Cu3TiF8 (C222) was studied in HSE06, where its calculated band-gap energy equals 0.0 eV.

Within r2SCAN+U shifted to the HSE06 gap, C2 Mn1 O6 Tl1 (P-1) is found to have a refractive index n for 589 nm light polarised at 47° to the c axis of 1.76, a refractive index n for 589 nm light polarised at 43° to the c axis of 2.05 and a refractive index for 589 nm light polarised at an angle of 28° to the a-axis of 2.19.

Within r2SCAN, Ca1 O3 Pt1 (R-3) is found to have a cohesive energy with SOC of 4.89 eV/atom.

Within r2SCAN+rVV10 shifted to the HSE06 gap, Cs3 Pr2 Tb1 Te6 (C2/m) is found to have a long-wavelength index of refraction of 2.48, a high-frequency relative permittivity of 6.13, an optical constant n at 589 nm of 2.80, a long-wavelength refractive-index anisotropy of 0.130, a 589 nm birefringence of 0.256 and a direct optical absorption onset E_onset at 1 μm⁻¹ of 2.61 eV.

Within r2SCAN, Fe6 Ge1 Y12 (Im-3) is found to have a relative change in magnetic moment per unit volumetric strain, (dM/M)/(dV/V) of 0.81 and a bulk modulus (K) of 54.8 GPa.

Zr4IrZn (I422) was studied in r2SCAN, where its width of the hyperbolic region equals 0.00 eV and its average interband ε₂ between 800 and 2500 nm equals 64.

Ce1 Co1 Cs1 Se3 (Cmcm) was studied in HSE06, where its calculated minimum vertical gap between the valence and conduction bands equals 1.55 eV.

Within r2SCAN, Al1 Ge2 Sr2 (C2/m) is found to have an elastic stiffness C46 of -3.9 GPa.

Nb2 Ni12 P7 (P-6) was studied in r2SCAN, where its average interband ε₂ between 800 and 2500 nm equals 43.

Ni3 Pd2 Pt3 (C2/m) was studied in r2SCAN, where its magnetic moment per atom equals 0.6 μB/atom.

Au3 Bi2 Sn2 (C2/m) was studied in r2SCAN+rVV10, where its average QTAIM charge of Au equals -0.73 e, its average QTAIM charge of Sn equals 0.67 e and its average QTAIM charge of Bi equals 0.43 e.

Ga1 Ge1 Te2 Y4 (P2/m) was studied in r2SCAN+rVV10, where its number of electrons in occupied 4d states per Y atom equals 2.0, its Y 4d-band center vs. EF (occupied states) equals -2.23 eV, its number of electrons in occupied 4s states per Ga atom equals 1.3, its Ga 4s-band center vs. EF (occupied states) equals -5.84 eV, its number of electrons in occupied 4p states per Ga atom equals 2.5 and its Ga 4p-band center vs. EF (occupied states) equals -0.92 eV.

Na3 S8 Sc3 Zr1 (R-3m) was studied in HSE06, where its calculated band-gap energy equals 2.4 eV.

Within r2SCAN+U shifted to the HSE06 gap, Ba1 Co1 Li2 O4 (I-42m) is found to have a direct optical absorption onset E_onset at 1 μm⁻¹ of 2.96 eV, a calculated absorption onset relative to the band gap of 0.21 eV, a direct optical absorption onset E_onset at 10 μm⁻¹ of 3.22 eV, an α at 589 nm (direct transitions only) of 0.00 per μm and an ideal solar conversion efficiency of a 0.5 micron thick PV cell without phonon-assisted absorption of 4.6 %.

Ag2 Cl6 Ru1 Tl1 (R-3) was studied in r2SCAN+rVV10 shifted to the HSE06 gap, where its long-wavelength index of refraction equals 2.07, its high-frequency relative permittivity equals 4.28, its optical constant n at 589 nm equals 2.03, its long-wavelength refractive-index anisotropy equals 0.083, its 589 nm birefringence equals 0.407 and its direct optical absorption onset E_onset at 1 μm⁻¹ equals 1.93 eV.

The 121Sb Mössbauer spectrum of Ba3 O1 Sb1 (Pm-3m) was studied in r2SCAN+rVV10, where its Sb isomer shift δ (vs. InSb) equals 1.33 mm/s and its Sb quadrupole interaction eQV_zz equals 0.00 mm/s.